First-principles data

beta-Ga2O3 (space group C2/m), Be on Ga's site next to interstitial H, charge 0, on the Ga site with 4 O at 1.84 to 1.87 Å
functional: r2SCAN meta-GGA
remark: such values missed their lab check, which had only other elements
initial-state Ga 2p binding-energy shift from the perfect crystal (one atom 2.8 Å from the defect's centre): 0.00 eV
initial-state Ga 2p binding-energy shift from the perfect crystal (mean over 2 atoms 2.9 Å from the defect's centre): 0.26 eV
initial-state Ga 2p binding-energy shift from the perfect crystal (one atom 3.0 Å from the defect's centre): -0.11 eV
initial-state Ga 2p binding-energy shift from the perfect crystal (mean over 2 atoms 3.6 Å from the defect's centre): 0.10 eV